Calculated properties

Compound, Space group, Case, Theory, Remark, Isotropic ¹⁷O hyperfine coupling a [MHz], Axial ¹⁷O hyperfine coupling b (A∥ = a + 2b) [MHz], Quadrupole coupling eQVzz/h of ¹⁷O [MHz], Field-gradient asymmetry η, Net spin on the atom (in its Voronoi cell) [electrons], Net s spin on the atom (in its PAW sphere) [electrons]
α-quartz SiO2, P3221, "interstitial B, charge +2, spin 1/2, about C1 symmetry, nucleus: O with 2 Si at 1.61 to 1.62 Å, 3.14 Å from the atom with the most spin", HSE06, this charge is never the stable one, -15.7, -2.11, -5.35, 0.27, 0.023, 0.002